Simulation summary

When orthorhombic PdMnFe$_{6}$B$_{4}$ (Amm2) is calculated with LDA, the magnetic moment is 0.99 μ_B/atom.
When monoclinic RbO$_{2}$F$_{2}$ (C2/m) is calculated with HSE06, the lowest ω$_{opt}$(Γ) (< 0 if imaginary) is -72.37 cm-1.